First-principles data

TASK run on ordered KTa0.5Nb0.5O3 in Cm, no. 8 (remark: doubtful) finished: hole effective mass (harmonic mean over directions) = 1.688 m_e
r2SCAN run on CoPdAu2Sn4 in C2/m, -2.4% biaxial strain in the (100) plane finished: maximum first-shell bond length around gold = 2.882 Å, lattice strain Δd/d_0 of the (100) planes = 2.347 %
HSE06 run on InRu5Hf4 in P4/mmm, no. 123 finished: E_f = -0.88 eV per atom
rVV10 run on Co2Pd3RuSi3 in Amm2, no. 38 finished: net magnetic moment μ = 0.24 Bohr magnetons per atom
rev-vdW-DF2 run on InB4N2As3 in R3m, on the lattice of InB4N2P3 finished: density of electronic states g(E) within roughly 0.2 eV on either side of the Fermi level = 0.133 states/eV per atom
r2SCAN run on MgCd4STe4 in I-4m2 finished: electron band mass = 0.13 m_e
PET-OMat-S (machine-learned potential) run on CdSnAsP in P1 finished: bulk modulus B_0 = 48 GPa
BEEF-vdW run on In2CuCo3 in P3m1, no. 156 finished: density of electronic states g(E) within roughly 0.2 eV on either side of the Fermi level = 1.027 states/eV per atom, spin polarization around the Fermi energy = -65.28 %, highest spin magnetic moment among all atomic sites = 1.624 μ_B